stillwellite-type BaBPO5, vacancy on the Ba sublattice by r2SCAN with HSE06 band edges => ZPL position for electron capture by a center of charge -1 5.46 eV, lattice relaxation energy for electron capture by the -1 charge state 1.40 eV, average phonon energy ⟨ħω⟩ for electron trapping at a defect of charge -1 82 meV, lower-bound estimate of the Huang–Rhys parameter S for electron trapping in charge state -1 17.0, configuration-coordinate crossing-point barrier for electron capture by the -1 charge state 2.94 eV, photoluminescence peak energy for radiative recombination of a conduction-band electron with the defect in charge state -1 4.06 eV
α-quartz SiO2, (10-10) surface plane, top layer Si, then O by r2SCAN meta-GGA => surface energy γ 2.35 J/m2 [experimental value: surface energy 1.03 J/m² (quartz, single crystal, (10-10) face, fracture surface energy)]